Computed values

HSE06 gives ordered Ba0.5Sr0.5Se0.75Te0.25 in Pmmm a theoretical electronic band gap of 2.62 eV.

HSE06+D3(BJ) gives lithium iodide (LiI) in P6_3/mmc a heat of formation of -1.63 eV per atom. When LiI (NaCl type, Fm-3m) is measured, the formation enthalpy is -271.1 kJ/mol (298 K).